Calculated properties

YH<sub>2</sub>Cl [No. 166] | G0W0 with the Wannier-Mott model (from r²SCAN) (remark: with the Wannier-Mott model standing in for that equation, estimated for the indirect exciton, with the direct one at 3.46 eV) | theoretical optical gap by G0W0 and the Bethe-Salpeter equation 3.28 eV